## NbFeP (space group F4̄3m, cubic)
DFT-PBEsol results
calculated band gap: 0.47 eV

## ScAl₄AgSe₈ (space group R3m, rhombohedral)
DFT-HSE06 results
calculated band gap: 1.21 eV